monoclinic AgCu (space group C2/m), (001) face, film 12.9 angstroms in thickness by vdW-DF-C09 (remark: doubtful: it includes the strain energy of another functional's geometry) → E_surf 1.64 J/m2